rVV10 predicts that BiSc3SeTe5 (Cm, monoclinic) has a K0 of 32 GPa.
PET-MAD-S 1.6 (machine-learned potential) gives AlNaTe2 (P-4m2, tetragonal) a K0 of 29 GPa.
PBEsol gives Br3Ca3Sb (Pm-3m, cubic) a K0 of 33 GPa.
PBEsol predicts that Pb2Pt3SiTi3 (P3m1, trigonal) has a K0 of 146 GPa.
rVV10 gives PtSTe3V (P3m1, trigonal) a K0 of 45 GPa.
PBEsol gives rubidium hexafluorotantalate (RbTaF6) (Fm-3m, cubic) a K0 of 14 GPa.
PBEsol predicts that Al6Mn3NbV2 (Imm2, orthorhombic) has a K0 of 176 GPa.
PET-OMat-S (machine-learned potential) gives AsS2Sc3 (P-3m1, trigonal) a K0 of 94 GPa.
PET-OMAD-S (machine-learned potential) predicts that Cu4PtRh (P4/mmm, tetragonal) has a K0 of 176 GPa.
HSE12s gives Bi2SrZn2 (P-3m1, trigonal) a K0 of 40 GPa.
PET-OMAD-S (machine-learned potential) predicts that NaBeP (P-6m2) has a K0 of 51 GPa.
HSE06 predicts that AlMoPt2 (P4/mmm, tetragonal) has a K0 of 256 GPa.
PBEsol gives Ti2GaP (R-3m) a K0 of 117 GPa.
PBEsol predicts that Fe6Ni3SiGe2 (Imm2) has a K0 of 204 GPa.
MACE-MPA-0+D3(BJ) (machine-learned potential) gives MoN4Sc2 (Fddd, orthorhombic) a K0 of 142 GPa.
HSE12s gives HgNaSbSe4 (I-4, tetragonal) a K0 of 15 GPa.
SevenNet-0 (machine-learned potential) predicts that CoPdV6 (Pm-3, cubic) has a K0 of 194 GPa.
rVV10 predicts that PtNiS4 (C2/m) has a K0 of 58 GPa.
MACE-MPA-0 (machine-learned potential) predicts that As4Ga3In2Sb (Cm, monoclinic) has a K0 of 52 GPa.
PBEsol predicts that La2AsSe (Pmmn) has a K0 of 75 GPa.
PET-OMAD-S (machine-learned potential) predicts that BiPTl2 (I-42d, tetragonal) has a K0 of 38 GPa.
PET-MAD-S 1.6 (machine-learned potential) predicts that AuCu2Y3 (P4/mmm, tetragonal) has a K0 of 74 GPa.
SevenNet-0 (machine-learned potential) predicts that BaCu3Rh2 (P6/mmm, hexagonal) has a K0 of 97 GPa.
PBEsol gives In2PSb (P3m1, trigonal) a K0 of 51 GPa.